Simulation summary

r²SCAN predicts that triclinic Cu2CdSiS2TeSe (space group P1) has an E_f of -0.48 eV per atom.
PBEsol gives tetragonal HfRh4Zn2Si (space group P4/mmm) (remark: without LO-TO splitting) a highest optical phonon frequency at Γ of 295 cm^-1.
r²SCAN predicts that rhombohedral Sr2PdPt (space group R3m) (in the unit cell of Sr2PdCu) has a DOS within ~0.2 eV of E_F of 0.611 states/eV per atom and an average v_F of 2.699 10⁵ m/s.
PBEsol+SOC gives monoclinic Ru2O5 (space group C2/m) a DOS within ~0.2 eV of E_F of 0.387 states/eV per atom.